First-principles data

CrNi3Te4 [P-43m]
functional: DFT (PBEsol)
lattice parameter along the a axis: 5.585 Å

RuRh4Pt4 [I4/mmm, tetragonal]
functional: PET-OMat-S (machine-learned potential)
mean atomic volume: 14.7 Å3/atom

rock-salt BaO [Fm-3m], P substituting for O, 1 in 16
functional: HSE06 hybrid DFT
remark: doubtful: it includes the strain energy of another functional's geometry
substitution energy E_sub: 5.87 eV

Au2Cu [I4/mmm, tetragonal], Ga_Au center, sublattice concentration 1/18
functional: PBEsol+D3(BJ)-ATM
electronic density of states near the Fermi level (within about 0.4 eV): 0.293 states/eV per atom

L21 TiCo2Al, vanadium substituting for Ti, sublattice concentration 1/8
functional: PBEsol+DMFT
largest persistent d-electron local moment in the paramagnet: 0.413 μ_B
maximum equal-time d-shell moment: 1.802 μ_B

Bi3Te2S [P-3m1, trigonal], Mg_Bi center (next to 6 Te), sublattice concentration 1/18
functional: HSE06 hybrid DFT
calculated largest energy gap near the Fermi level: 0.264 eV
calculated energy separation between the highest filled and lowest empty states: 0.000 eV

SrGe2As2, neutral Sr vacancy in a sheet, 35-atom cell
functional: DFT (PBEsol)
remark: doubtful
work function: 4.76 eV

V5Al4 [I4/mmm, tetragonal]
functional: r²SCAN+D3(BJ)
electronic density of states near the Fermi level (within about 0.2 eV): 0.527 states/eV per atom